## Im$\bar{3}$m Mo(100)/P4$_{2}$/mnm ZnF$_{2}$(100) Schottky contact
r2SCAN+rVV10 with HSE06 band edges results
remark: this method failed a lab check: a barrier's change between two metals on one substrate
electron barrier: 1.24 eV
hole barrier: 4.92 eV

## I4/mmm TiAl3(112) on P-31m CaSb2O6(10-11), fit 4
r2SCAN+rVV10 with HSE06 band edges results
remark: this method failed a lab check: a barrier's change between two metals on one substrate
electron barrier: 0.235 eV
hole barrier: 4.57 eV

## film of Ru(0001) on LiF(110)
r2SCAN+rVV10 with HSE06 band edges results
electron barrier: 6.16 eV

## P6$_{3}$/m Nb$_{3}$Te$_{4}$(10$\bar{1}$0)/F$\bar{4}$3m InSb(110) Schottky contact
r2SCAN+rVV10 with HSE06 band edges results
remark: this method failed a lab check: a barrier's change between two metals on one substrate
electron barrier: -0.0999 eV
hole barrier: 0.189 eV

## I4/mmm TaNi$_{2}$(001)/R$\bar{3}$m AgScO$_{2}$(01$\bar{1}$2) Schottky contact
r2SCAN+rVV10 with HSE06 band edges results
remark: this method failed a lab check: a barrier's change between two metals on one substrate
electron barrier: 1.05 eV
hole barrier: 2.47 eV

## P6$_{3}$/mmc Hf(0001)/C2/c SrGa$_{4}$O$_{7}$(100) Schottky contact
r2SCAN+rVV10 with HSE06 band edges results
remark: this method failed a lab check: a barrier's change between two metals on one substrate
electron barrier: 0.506 eV
hole barrier: 3.87 eV

## GeS monolayer/Nb(110) interface
r2SCAN+rVV10 with HSE06 band edges results
remark: the sheet didn't stay whole; this method failed a lab check: a barrier's change between two contacts, against spectra
electron barrier: 1.09 eV
hole barrier: 1.31 eV

## MoTe$_{2}$ monolayer/Ti$_{3}$C$_{2}$Cl$_{2}$ interface
r2SCAN+rVV10 with HSE06 band edges results
remark: this method failed a lab check: a barrier's change between two contacts, against spectra
electron barrier: 0.881 eV
hole barrier: 0.495 eV

## Fm$\bar{3}$m NbN(100)/Pnnm OsAs$_{2}$(101) Schottky contact
r2SCAN+rVV10 with HSE06 band edges results
remark: this method failed a lab check: a barrier's change between two metals on one substrate
electron barrier: 1.01 eV
hole barrier: 0.247 eV

## P-62m Pd2Si(10-10) on Immm CsS(011)
r2SCAN+rVV10 with HSE06 band edges results
remark: this method failed a lab check: a barrier's change between two metals on one substrate
electron barrier: 2.22 eV
hole barrier: 0.483 eV

## P6$_{3}$/mmc TaS$_{2}$(0001)/Fm$\bar{3}$m LiI(100) Schottky contact
r2SCAN+rVV10 with HSE06 band edges results
remark: this method failed a lab check: a barrier's change between two metals on one substrate
electron barrier: 4.68 eV
hole barrier: 0.284 eV

## P6/mmm ZrB$_{2}$(10$\bar{1}$1)/P6$_{3}$/mmc BaAgP(0001) Schottky contact
r2SCAN+rVV10 with HSE06 band edges results
remark: this method failed a lab check: a barrier's change between two metals on one substrate
electron barrier: 0.935 eV
hole barrier: -0.200 eV

## Pm$\bar{3}$m LaPd$_{3}$(100)/P4/nmm LaOBr(001) Schottky contact
r2SCAN+rVV10 with HSE06 band edges results
remark: this method failed a lab check: a barrier's change between two metals on one substrate
electron barrier: 1.57 eV
hole barrier: 3.46 eV

## P6/mmm YSi$_{2}$(10$\bar{1}$0)/Pn$\bar{3}$m Cu$_{2}$O(110) Schottky contact
r2SCAN+rVV10 with HSE06 band edges results
remark: this method failed a lab check: a barrier's change between two metals on one substrate
electron barrier: 0.973 eV
hole barrier: 0.979 eV

## film of NbB$_{2}$ on ZnS(001)
r2SCAN with HSE06 band edges results
remark: this method failed a lab check: a barrier's change between two contacts on one III–V crystal; this method failed a lab check: a barrier's change between two nitrides or other such compounds on Si or Ge
electron barrier: 1.15 eV
hole barrier: 2.21 eV

## Fm$\bar{3}$m Au(110)/P$\bar{4}$m2 InGaAs$_{2}$(100) [zincblende (110)] Schottky contact
r2SCAN+rVV10 with HSE06 band edges results
remark: this method failed a lab check: a barrier's change between two metals on one substrate
electron barrier: 0.163 eV
hole barrier: 0.396 eV